Crystal & Symmetry & Case & Theory & net spin magnetization summed over all Nb sites [electrons] & net spin magnetization summed over all O sites [electrons] & net spin magnetization summed over all Zr sites [electrons] \\
\hline
monoclinic ZrO2 & P21/c, No. 14 & Nb replacing Zr paired with a vacant O site (Nb_Zr–Va_O), net charge -2, electron spin 1/2, host O site with 4 bonds to Zr averaging 2.21 Å, symmetry close to C1 & r2SCAN on HSE06 geometries & 0.81 & 0.20 & -0.01 \\